When CaLaN [F-43m, #216] is calculated with r2SCAN+rVV10, the density ρ is 4.44 g cm⁻³, the cohesive energy of the solid is 4.69 eV atom⁻¹ and the electronic DOS g(EF) is 0.429 per eV per atom.

We ran DFT-r2SCAN on Ba2Nb4O7 [P4/mmm, #123] and found that its density ρ is 6.66 g cm⁻³, its formation energy ΔEcp relative to the most competing phases is 73 meV atom⁻¹, its cohesive energy of the solid is 6.50 eV atom⁻¹ and its electronic DOS g(EF) is 0.20 per eV per atom.

We ran DFT-r2SCAN on Hf6Ge11 [P1, #1] and found that its density ρ is 9.94 g cm⁻³, its formation energy ΔEcp relative to the most competing phases is 38 meV atom⁻¹, its cohesive energy of the solid is 5.25 eV atom⁻¹ and its electronic DOS g(EF) is 0.23 per eV per atom.

We ran DFT-HSE06 on Zn3BeSe4 [I-42m, #121] and found that its calculated minimum direct energy gap is 3.03 eV and its calculated band gap in the presence of spin-orbit coupling is 2.89 eV.

When Co2GeAs5 [C2/m, #12] is calculated with DFT-r2SCAN, the density ρ is 6.77 g cm⁻³, the formation energy ΔEcp relative to the most competing phases is 62 meV atom⁻¹, the cohesive energy of the solid is 3.63 eV atom⁻¹ and the electronic DOS g(EF) is 0.21 per eV per atom.

When Ca2Sc2O5 [R-3m] is calculated with r2SCAN+rVV10, the density ρ is 3.72 g cm⁻³ and the cohesive energy of the solid is 6.53 eV atom⁻¹.

When Mg12Zn3TcTe16 [I-43m, #217] is calculated with HSE06, on the structure from r2SCAN+rVV10, the clamped-ion dielectric permittivity ε(∞) is 5.56.

When sodium metagermanate [Cmc21, #36] is calculated with DFT-r2SCAN, the modulus of elasticity in shear is 30 GPa and the Young modulus is 78 GPa.

We ran DFT-r2SCAN on MgAg3(111) [I4/mmm, #139] and found that its specific surface energy is 1.05 J/m².

We ran r2SCANh on Yb2ScTaO6 [P21/c, #14] and found that its magnetization M is 0.00 μB/atom.

When La2Zn2O2Te2Se [I-4m2, #119] is calculated with DFT-r2SCAN, the modulus of elasticity in shear is 34 GPa and the Young modulus is 88 GPa.

We ran DFT-r2SCAN on Cs2CuSbO4 [P21/m, #11] and found that its density ρ is 4.69 g cm⁻³, its formation energy ΔEcp relative to the most competing phases is 54 meV atom⁻¹ and its cohesive energy of the solid is 3.83 eV atom⁻¹.